First-principles data

MnZn4Se5 (space group R3m), Br_Se center (site 1 of 5), 6.67% Br; PBE; lattice constant a 4.058 Å; lattice constant c 50.22 Å; mean distance from the doped site to its 4 nearest neighbours 2.731 Å; change in volume per atom -0.281 %